First-principles data

[HSE06 + Boltzmann transport with a constant relaxation time] beta-PbLi, r2SCAN structure (remark: the same calculation in r2SCAN missed its lab check on Hall coefficients for a constant mean free path; the lattice has imaginary phonons at 295 K in one or more functionals): ordinary weak-field Hall coefficient at 295 K (negative if electron-like) = -0.153 ×10⁻¹⁰ m³/C
[r²SCAN+rVV10//rev-vdW-DF2] Al(CH3)2* + MoO2F2* → Al(CH3)2F* + MoO2F* on Mo(110) (remark: this method puts whole depositions too far uphill; a pose with a barely broken bond is lower): reaction energy (each species adsorbed separately) = -0.73 eV
[ωB97M-V//ωB97X-D3(BJ)] gaseous Sr(C5Me5)2, name: bis(pentamethylcyclopentadienyl)strontium: C 2p share of the orbital emptied by vertical ionization = 88 %, H 1s share of the orbital emptied by vertical ionization = 10 %, root-mean-square radius of the orbital emptied by vertical ionization = 2.3 Å
[r²SCAN-D4//ωB97X-D3(BJ)] the gas-phase dissociative ionization e⁻ + CrI → Cr⁺ + I + 2 e⁻ (remark: not checked against measurements; includes a large, rough spin-orbit shift): thermochemical threshold energy at 0 K = 9.96 eV
[HSE06 on r²SCAN geometries] amorphous In-Zn-O with In:Zn = 1:2, O atom (bonded to 2 In and 2 Zn; 2.74 Å from the defect) at an O vacancy holding one H (charge +1; as H on metal; the missing O was bonded to 3 In and 1 Zn; nearest metals Zn at 2.1 Å, In at 2.1 Å, In at 2.6 Å, In at 3.1 Å and In at 3.2 Å) (remark: such values missed their lab check; a learned potential made the glass): quadrupole coupling C_Q of ¹⁷O = 2.58 MHz
[scalar-relativistic ωB97M-V] two-atom system of uncharged Ne and Pd in free space, lowest electronic state found, classical scattering by the repulsive part of the potential, by centre-of-mass energy (remark: not checked against measurements): momentum-transfer cross section (at 100 eV) = 3.20 Å², momentum-transfer cross section (at 300 eV) = 1.88 Å², momentum-transfer cross section (at 1000 eV) = 0.942 Å², momentum-transfer cross section (at 3000 eV) = 0.443 Å²
[RPBE on rescaled r²SCAN geometries] Cu (Fm-3m, No. 225), suspended (111)-oriented film, 3.92 nm in thickness,, 19 atomic layers, 300 K, current along [1-21] (remark: not checked against measurements): ballistic conductance per width = 53.5 G₀/nm, ballistic conductance per cross-sectional area = 1.03 ×10¹⁵ S/m², ratio to the bulk's ballistic conductance per area = 0.959, ratio to the bulk's conductivity (at the same constant relaxation time) = 0.936
[PBEsol on HSE06 geometries] α-Al2O3 (R-3c, No. 167), complex of interstitial H and Si at the Al position, charge -1, spin 1/2, about C3 symmetry, nucleus: O with 3 Al at 1.78 to 1.88 Å, 2.6 Å from the atom with the most spin, mean of 3 alike: isotropic ¹⁷O hyperfine coupling a = -49.2 MHz, axial ¹⁷O hyperfine coupling b (A∥ = a + 2b) = -7.05 MHz, quadrupole coupling eQVzz/h of ¹⁷O = 2.66 MHz, net spin on the atom (in its Voronoi cell) = 0.061 electrons
[B2GP-PLYP-D3(BJ)//ωB97X-D3(BJ)] gas-phase dissociation GeMeI → GeI + CH3 (remark: not checked against measurements): bond dissociation energy at 0 K = 2.58 eV
[RPBE//PBE0-D3(BJ)] the gas-phase reaction Zn(C2H5)(hfac) → ZnH(hfac) + C2H4, hfac: hexafluoroacetylacetonate (remark: the same calculation in ωB97M-V missed its lab check): reaction enthalpy at 298 K = 84.3 kJ/mol
[DFT (PBEsol)] wurtzite-type GaN, (0001) film at -1% biaxial strain, uniform polarization reversal through the layered hexagonal structure: spontaneous polarization (half the charge switched along c) = 137.6 μC/cm²
[ωB97X-D3(BJ)] encounter complex for gas-phase conversion of ScBr3 and Al(CH3)3 into Sc(CH3)Br2 and Al(CH3)2Br by ligand exchange, singlet: entropy at 298 K and 1 bar relative to the separated reactants = -149.9 J/(mol K), total Hirshfeld charge on the first reactant's atoms = -0.30 e
[BEEF-vdW on rescaled rev-vdW-DF2 geometries] single Zr_Si defect 6.1 Å beneath the Si-terminated CoSi2(111) surface (remark: the same calculation in rev-vdW-DF2 missed its lab check on pure metals; the thin clean slab is slightly more stable with its upper planes slid): substitution energy (Zr taken from solid Zr, Si returned to solid Si) = 0.53 eV
[HSE06 hybrid DFT] diamond cubic Si (Fd-3m), interstitial Sc, charge +2, spin 1/2, about C3v symmetry, nucleus: Si with 4 Si at 2.35 to 2.47 Å and 1 Sc at 2.77 Å, 2.77 Å from the atom with the most spin, mean of 3 alike: net spin on the atom (in its Voronoi cell) = 0.024 electrons, net s spin on the atom (in its PAW sphere) = -0.001 electrons, net p spin on the atom (in its PAW sphere) = -0.001 electrons, net d spin on the atom (in its PAW sphere) = 0.003 electrons
[r²SCAN on r²SCAN+rVV10 geometries] clean Pd(111), adsorbed product of the step MoO2Cl2 → MoO2Cl* + Cl*, coverage 0.95 per nm² (remark: the product may have lower forms): work function with the adsorbate = 5.76 eV
[transition-state theory on optB88-vdW//r²SCAN+rVV10] amorphous RuO2 film on Ru(0001) bearing 3.8 OH/nm² (model of the native oxide on Ru), reaction Hf(NMe2)4 → C8H23HfN4* + H* (by C-H scission; Hf(NMe2)4 = tetrakis(dimethylamido)hafnium) at a full inhibitor layer of acetic acid (bound by AcOH + OH* → C2H3O2* + H2O; 3.8 per nm²), 1.57 nm² cell, gas at 10 Pa (remark: not checked against measurements; a product has no bond to the surface, and might desorb; its electronic state is in doubt; one patch of a glass that a learned potential made; the product can fall back, so it assumes a further step that takes 1 s; with estimated vibrations): log10 of the net rate per site in s⁻¹, ignoring competing reactions (150 °C) = -6.5, log10 of the net rate per site in s⁻¹, ignoring competing reactions (250 °C) = -8.7, log10 of the net rate per site in s⁻¹, ignoring competing reactions (350 °C) = -10.3
[LC-ωPBE-D3(BJ)/SMD//B3LYP-D4] the aqueous cleavage of the Sc-O bond of Sc(OH)F(H2O)-OSc(OH)2(H2O) (a cluster model of Sc2O3) by acid hydrolysis with H3O⁺, 3 further explicit waters, etchant at 1 mol/L, hydrolysis (remark: this method missed its lab check; includes the metal's uptake of water; the metal may hold too few waters; forms with a further bridge, which can be much lower, were left out): Gibbs energy of the reactant complex relative to the separated reactants (25 °C) = -104.3 kJ/mol, Gibbs energy of the transition state relative to the separated reactants (Sc-O breaks, 25 °C) = -46.6 kJ/mol, Gibbs energy of the product complex relative to the separated reactants (25 °C) = -59.1 kJ/mol
[r2SCAN meta-GGA] amorphous In-Ga-O with In:Ga = 3:1, O atom (bonded to 3 In and 1 Ga; 3.52 Å from the defect) at interstitial H (charge -1; as a hydroxyl; nearest metals In at 2.4 Å, In at 2.5 Å, In at 2.6 Å, Ga at 2.9 Å and In at 2.9 Å) (remark: not checked against measurements; a learned potential made the glass; it may ionize in a larger cell; metals trap two of the electrons, and in HSE06 such forms are almost never as stable as charge +1; without the cell's charged background, about 0.2 eV higher per unit of positive charge; with the core hole its sign may differ): initial-state O 1s binding-energy shift (relative to its element's mean in the defect-free film) = 0.24 eV, initial-state O 1s binding-energy shift (relative to the same atom without the defect) = 0.12 eV
[HSE06 on r²SCAN geometries] In-Ga-Zn oxide (amorphous, 1:3:6 metal atomic ratio), O atom (bonded to 1 Ga and 2 Zn; 3.16 Å from the defect) at an O vacancy (charge 0; the missing O was bonded to 1 Ga and 3 Zn; nearest metals Zn at 2.1 Å, Zn at 2.1 Å, Zn at 2.5 Å, Ga at 2.6 Å and Ga at 3.1 Å) (remark: such values missed their lab check; a learned potential made the glass): quadrupole coupling C_Q of ¹⁷O = 5.99 MHz
[ωB97M-V/SMD//B3LYP-D4] the aqueous cleavage of the Ge-Si bond of GeH(SiH3)2-SiH3 (a cluster model of SiGe) by OH⁻, 3 further explicit waters, etchant at 1 mol/L, direct path with no adduct (remark: this method missed its lab check; ωB97M-V's barriers for Ge and SiGe are far above those from measured etch rates): Gibbs energy barrier at 25 °C (largest rise from the reactants or any minimum reached first) = 127.3 kJ/mol, log10 of the Eyring rate per bond in s⁻¹ (25 °C, 1 mol/L of etchant) = -9.5, log10 of the second-order Eyring rate constant per bond in L mol⁻¹ s⁻¹ (25 °C, dilute limit) = -9.5
[HISS] a-In-Zn-O (In:Zn = 1:1) containing an Cl_i defect, at a site where it rests at charge -1 as a chloride ion, with Cl bonded to Zn at 2.56 Å, In at 2.62 Å, In at 2.80 Å, Fermi level at the conduction band minimum, against ½Cl2 (remark: a learned potential made the glass; not checked against measurements; one site in one model; includes a lasting rearrangement of the glass): formation energy (charge -1) = -0.61 eV
[B2GP-PLYP-D3(BJ)//ωB97X-D3(BJ)] ZrCl3⁻ formation by electron attachment to gas-phase ZrCl3Br with loss of a neutral bromine atom (remark: not checked against measurements; a ground state's spin is unsure; spin-contaminated): thermochemical threshold energy at 0 K = 3.01 eV
[PBE0-D3(BJ)] gas-phase reaction BH2Me → BH2 + Me: B-C distance to the leaving ligand in the reactant = 1.548 Å, total Wiberg-Mayer bond order to the leaving ligand = 1.09, relaxed force constant of the bond that breaks = 391 N/m, Bader charge on the leaving ligand in the reactant = -0.66 e, electronic dissociation energy to unrelaxed fragments = 502 kJ/mol
[optB88-vdW//rev-vdW-DF2] adsorbed C2H5 on the (110) surface of tungsten, 1.14 nm² cell (remark: a forced packing, past saturation): mean formation energy per adsorbate (9.7 per nm², against CH4(g) and H2(g)) = 1.63 eV, mean formation energy per adsorbate (10.5 per nm², against CH4(g) and H2(g)) = 1.91 eV